DFT results

1. Li2(NH3BH3)(BH4)2 (Pnma): r²SCAN hull distance 18 meV/atom, cohesive energy 3.30 eV per atom, crystallographic density D_x 0.79 g cm⁻³